Simulation summary

Formula	Symmetry	Method	Result
LuLiF4	#88	r²SCAN	Li RMS displacement per axis at 0 K 0.082 angstrom; Lu RMS displacement per axis at 0 K 0.031 angstrom; F RMS displacement per axis at 0 K 0.061 angstrom
Al2Sr5As6	#55	r²SCAN+rVV10	Sr RMS displacement per axis at 0 K 0.044 angstrom; Al RMS displacement per axis at 0 K 0.054 angstrom; As RMS displacement per axis at 0 K 0.043 angstrom
FeYTeO6	#163	r²SCAN+U	Y RMS displacement per axis at 0 K 0.036 angstrom; Fe RMS displacement per axis at 0 K 0.039 angstrom; Te RMS displacement per axis at 0 K 0.028 angstrom; O RMS displacement per axis at 0 K 0.054 angstrom
Pd2CaP2	#139	r²SCAN	Ca RMS displacement per axis at 0 K 0.051 angstrom; Pd RMS displacement per axis at 0 K 0.043 angstrom; P RMS displacement per axis at 0 K 0.049 angstrom
Ba4SbAsO	I4mm	r²SCAN+rVV10	Ba RMS displacement per axis at 0 K 0.045 angstrom; Sb RMS displacement per axis at 0 K 0.043 angstrom; As RMS displacement per axis at 0 K 0.049 angstrom; O RMS displacement per axis at 0 K 0.065 angstrom
AlAgGeO4	#82	r²SCAN	Ag RMS displacement per axis at 0 K 0.049 angstrom; Al RMS displacement per axis at 0 K 0.045 angstrom; Ge RMS displacement per axis at 0 K 0.038 angstrom; O RMS displacement per axis at 0 K 0.060 angstrom
PtP2O6F2	P-3	r²SCAN+rVV10	Pt RMS displacement per axis at 0 K 0.027 angstrom; P RMS displacement per axis at 0 K 0.040 angstrom; O RMS displacement per axis at 0 K 0.057 angstrom; F RMS displacement per axis at 0 K 0.063 angstrom
Cu2LuO4	#88	r²SCAN	Lu RMS displacement per axis at 0 K 0.029 angstrom; Cu RMS displacement per axis at 0 K 0.037 angstrom; O RMS displacement per axis at 0 K 0.052 angstrom